* CH3NH* → CH3N* + H* on the Si-terminated Mo5Si3(110) surface: r2SCAN+rVV10//rev-vdW-DF2 (remark: the same calculation in rev-vdW-DF2 missed its lab check) activation barrier relative to the adsorbed reactant 1.28 eV
* bare Cu(100), ordered monolayer of the carboxylic acid C11H5F17O2 (R-COOH → RCOO* + ½ H2, R = 1H,1H,2H,2H-perfluorodecyl), 3.16 molecules per nm², 1 per cell: optB88-vdW on rev-vdW-DF2 geometries (remark: not checked against measurements; noisy by about 0.05 eV) Φ_bare 4.85 eV
* PtGe (Pnma), slip by [010] on (101), between atomic planes 1.60 Å apart, axes b < a < c: PBEsol on r2SCAN geometries (remark: not checked against measurements) unstable stacking-fault energy, also relaxed sideways 593 mJ/m²
* F⁻ + MoF(OH)⁺ ion-pair channel of gas-phase MoF2(OH) under electron impact: PBE0-D3(BJ)//ωB97X-D3(BJ) (remark: not checked against measurements) thermochemical threshold at 0 K 10.07 eV
* the reaction RhCl3* + Al* → RhCl2* + AlCl* on Rh(111): harmonic transition-state theory on rev-vdW-DF2 (remark: this method missed its lab check on barriers; no saddle, as the path falls straight to the products) log10 of the forward reaction rate per site in s⁻¹ at unit coverages and 200 °C 12.6, log10 of the forward reaction rate per site in s⁻¹ at unit coverages and 300 °C 12.5, log10 of the forward reaction rate per site in s⁻¹ at unit coverages and 400 °C 12.4
* (101) surface of α-cristobalite SiO2 with a single-silanol density of 4.9 nm⁻², Si atom (in C4H12N2Si; bonded to H and 2 N, and to O of the surface) of the adsorbed product of the step O-SiH(NMe2)2* + H → O-SiH(NMe2)(NMeCH2)* + H2 (earlier: SiH(NMe2)3 binds at O-H and loses NMe2 as HNMe2), surface coverage 0.61 nm⁻²: HSE06 ΔSCF on r2SCAN+rVV10 geometries (remark: not checked against measurements; the product may have lower forms) core-level Si 2p3/2 binding-energy shift (relative to Si bonded to H and 3 N in gaseous SiH(NMe2)3) 1.02 eV
* clean RuAl(110) surface, surface Ru atom (bonded to 6 Al and 4 Ru, and to Si of the adsorbate; 0.1 Å above the adsorbate-free surface's top heavy atom; one of 2 alike) beside intact adsorbed SiF2, surface coverage 1.00 nm⁻²: RPBE ΔSCF on r2SCAN+rVV10 geometries (remark: its lab check passed, but had no case like this; its calibration, in a metal, may not carry over) Ru 3d5/2 binding energy (referenced to the Fermi level, calibrated to one measured line) 278.76 eV
* gaseous ReO2(OMe), name: methoxodioxorhenium: ωB97M-V//ωB97X-D3(BJ) Re 5d character of the orbital vacated on vertical ionization 62 %, Re 6s character of the orbital vacated on vertical ionization 29 %, O 2p character of the orbital vacated on vertical ionization 8 %, RMS radius of the orbital vacated by vertical ionization 1.4 angstrom
* bilayer of H-WSTe (Te-W-S from the bottom) on MoSe2 in AbA AbA stacking, stacking listed bottom to top, anions in uppercase, layers strained to a common in-plane lattice constant: rev-vdW-DF2 (remark: not checked against measurements) electrostatic potential difference (vacuum above minus vacuum below) -1287.6 mV
* zinc blende InP (F-43m), missing phosphorus atom, overall spin moment 1 μB when the defect charge is +2, 0 μB when it is +1: HISS (remark: one charge is never the lowest (negative U); one vibration describes it poorly; other motions may carry the capture; from an extrapolated curve; such barriers missed their lab check, and real ones can be far lower) Marcus barrier for conduction-band electron capture by the +2 charge state 0.15 eV
* amorphous Si2N2O slab bearing NH2 (1.7 nm⁻²), OH (3.4 nm⁻²) and NH (3.4 nm⁻²), reaction O-H* + Hf(NMe2)4 → O-Hf(NMe2)3* + HNMe2 (with further changes of bonds; Hf(NMe2)4 = tetrakis(dimethylamido)hafnium), surface cell area 1.18 nm²: rev-vdW-DF2//r2SCAN+rVV10 (remark: r2SCAN+rVV10 missed its lab check on barriers; crowded by its periodic images; its edge-sharing tetrahedra may be unusually reactive; one patch of a glass that a learned potential made; the adsorbed molecule has a nearly broken bond; the slab has a lower form) activation energy from the adsorbed state -0.03 eV
* oxygen interstitial defect in amorphous In-Ga-Zn oxide of metal composition In:Ga:Zn = 5:1:6, charge -2, as an oxide ion, with O bonded to Zn at 1.93 Å, In at 2.09 Å, In at 2.18 Å: r2SCAN (remark: a learned potential made the glass) largest harmonic vibrational wavenumber with only the defect atoms free to move 512 cm⁻¹, Bader charge on that O atom -1.28 e